First-principles data

[LDA] polar orthorhombic (Pca21) HfO2 with Yb on 12.5% of the cation sites and compensating vacancies on 3.12% of the O sites, stress-free, one quasi-random Hf28Yb4O62 cell, single domain, axis 1 the long one and 3 along the polarization as counted from fluorite (remark: not checked against measurements): stiffness coefficient C11 = 367 GPa, stiffness coefficient C22 = 400 GPa, stiffness coefficient C33 = 403 GPa, stiffness coefficient C23 = 142 GPa, stiffness coefficient C13 = 133 GPa, stiffness coefficient C12 = 162 GPa
[PBEsol] (Ca, Sn)-codoped w-AlN with Ca on 12.5% and Sn on 12.5% of cation sites, zero stress, one Al36Ca6Sn6N48 special quasirandom structure (SQS), single-domain (remark: not checked against measurements): stiffness coefficient C11 = 289 GPa, stiffness coefficient C12 = 123 GPa, stiffness coefficient C13 = 104 GPa, stiffness coefficient C33 = 266 GPa, stiffness coefficient C44 = 83 GPa
[r2SCAN] polar o-Hf0.5Zr0.5O2 with 6.25% of the cations replaced by La and 1.56% of the O sites left vacant as compensation, (111) layer strained biaxially by +2%, random alloy modelled by a single Hf15Zr15La2O63 SQS, no domain walls, long axis as 1 and polarization direction as 3, fluorite taken as the nonpolar reference (remark: not checked against measurements): stiffness coefficient C11 = 231 GPa, stiffness coefficient C22 = 336 GPa, stiffness coefficient C33 = 346 GPa, stiffness coefficient C23 = 103 GPa, stiffness coefficient C13 = 60 GPa, stiffness coefficient C12 = 75 GPa
[r2SCAN+rVV10] wurtzite Al0.75Sc0.25N with As on 8.33% of the anion sites, stress-free, one quasi-random Al36Sc12N44As4 cell, single domain (remark: not checked against measurements): stiffness coefficient C11 = 306 GPa, stiffness coefficient C12 = 146 GPa, stiffness coefficient C13 = 109 GPa, stiffness coefficient C33 = 246 GPa, stiffness coefficient C44 = 95 GPa
[r2SCAN+rVV10] polar o-Hf0.5Zr0.5O2 with 6.25% of the cations replaced by Al and 1.56% of the O sites left vacant as compensation, (111) layer strained biaxially by -1%, random alloy modelled by a single Hf15Zr15Al2O63 SQS, no domain walls, long axis as 1 and polarization direction as 3, fluorite taken as the nonpolar reference (remark: not checked against measurements): stiffness coefficient C11 = 356 GPa, stiffness coefficient C22 = 403 GPa, stiffness coefficient C33 = 401 GPa, stiffness coefficient C23 = 134 GPa, stiffness coefficient C13 = 110 GPa, stiffness coefficient C12 = 140 GPa
[r2SCAN] (Ca, Zr)-codoped w-AlN with Ca on 8.33% and Zr on 8.33% of cation sites, (0001) monodomain film, in-plane biaxial strain +2%, a single quasi-random Al40Ca4Zr4N48 configuration (remark: not checked against measurements): stiffness coefficient C11 = 301 GPa, stiffness coefficient C12 = 115 GPa, stiffness coefficient C13 = 110 GPa, stiffness coefficient C33 = 244 GPa, stiffness coefficient C44 = 109 GPa
[LDA] wurtzite GaN with Mg on 16.7% of the cation sites and Ti on 16.7% of the cation sites, (0001) film at -2% biaxial strain, one quasi-random Ga32Mg8Ti8N48 cell, single domain (remark: not checked against measurements): stiffness coefficient C11 = 326 GPa, stiffness coefficient C12 = 158 GPa, stiffness coefficient C13 = 123 GPa, stiffness coefficient C33 = 338 GPa, stiffness coefficient C44 = 71 GPa
[r2SCAN] w-AlN:Gd with Gd at 8.33% of cation sites, (0001) monodomain film, in-plane biaxial strain -2%, a single quasi-random Al44Gd4N48 configuration (remark: not checked against measurements): stiffness coefficient C11 = 382 GPa, stiffness coefficient C12 = 161 GPa, stiffness coefficient C13 = 118 GPa, stiffness coefficient C33 = 378 GPa, stiffness coefficient C44 = 97 GPa
[LDA] wurtzite Al0.75Sc0.25N with carbon and oxygen impurities occupying 2.08% and 2.08% of the anion sublattice, respectively, zero stress, one Al36Sc12CN46O special quasirandom structure (SQS), single-domain (remark: not checked against measurements): stiffness coefficient C11 = 328 GPa, stiffness coefficient C12 = 159 GPa, stiffness coefficient C13 = 135 GPa, stiffness coefficient C33 = 222 GPa, stiffness coefficient C44 = 105 GPa
[r2SCAN+rVV10] wurtzite GaN with In on 25% of the cation sites, stress-free, one quasi-random Ga36In12N48 cell, single domain (remark: not checked against measurements): stiffness coefficient C11 = 318 GPa, stiffness coefficient C12 = 130 GPa, stiffness coefficient C13 = 100 GPa, stiffness coefficient C33 = 344 GPa, stiffness coefficient C44 = 81 GPa
[LDA] w-GaN:La with La at 16.7% of cation sites, (0001) monodomain film, in-plane biaxial strain -3%, a single quasi-random Ga40La8N48 configuration (remark: not checked against measurements): stiffness coefficient C11 = 285 GPa, stiffness coefficient C12 = 163 GPa, stiffness coefficient C13 = 124 GPa, stiffness coefficient C33 = 325 GPa, stiffness coefficient C44 = 56 GPa
[r2SCAN] wurtzite AlN with In on 8.33% of the cation sites, (0001) film at 0% biaxial strain, one quasi-random Al44In4N48 cell, single domain (remark: not checked against measurements): stiffness coefficient C11 = 384 GPa, stiffness coefficient C12 = 135 GPa, stiffness coefficient C13 = 105 GPa, stiffness coefficient C33 = 371 GPa, stiffness coefficient C44 = 114 GPa
[LDA] wurtzite AlN with Ca on 16.7% of the cation sites and Ti on 16.7% of the cation sites, (0001) film at +2% biaxial strain, one quasi-random Al32Ca8Ti8N48 cell, single domain (remark: not checked against measurements): stiffness coefficient C11 = 269 GPa, stiffness coefficient C12 = 125 GPa, stiffness coefficient C13 = 116 GPa, stiffness coefficient C33 = 188 GPa, stiffness coefficient C44 = 93 GPa
[r2SCAN] polar orthorhombic (Pca21) HfO2 with Sc on 6.25% of the cation sites, compensating vacancies on 1.56% of the O sites and uncompensated vacancies on 3.12% of the O sites, stress-free, one quasi-random Hf30Sc2O61 cell, single domain, axis 1 the long one and 3 along the polarization as counted from fluorite (remark: not checked against measurements): stiffness coefficient C11 = 361 GPa, stiffness coefficient C22 = 387 GPa, stiffness coefficient C33 = 385 GPa, stiffness coefficient C23 = 128 GPa, stiffness coefficient C13 = 109 GPa, stiffness coefficient C12 = 142 GPa
[r2SCAN+rVV10] Pca2_1 ZrO2:La with 6.25% La on the cation sublattice and 1.56% compensating plus 1.56% uncompensated V_O on the O sublattice, zero external stress, one Zr30La2O62 SQS supercell, one domain, index 1 for the long axis and 3 for the polar axis, pointing along P relative to fluorite (remark: not checked against measurements; the gap is narrow, which makes responses unsure): stiffness coefficient C11 = 341 GPa, stiffness coefficient C22 = 348 GPa, stiffness coefficient C33 = 343 GPa, stiffness coefficient C23 = 116 GPa, stiffness coefficient C13 = 105 GPa, stiffness coefficient C12 = 134 GPa
[HSE06] polar orthorhombic (Pca21) ZrO2 with Nb on 3.12% of the cation sites and N on 1.56% of the anion sites, stress-free, one quasi-random Zr31NbO63N cell, single domain, axis 1 the long one and 3 along the polarization as counted from fluorite (remark: not checked against measurements): stiffness coefficient C11 = 343 GPa, stiffness coefficient C22 = 402 GPa, stiffness coefficient C33 = 399 GPa, stiffness coefficient C23 = 130 GPa, stiffness coefficient C13 = 97 GPa, stiffness coefficient C12 = 128 GPa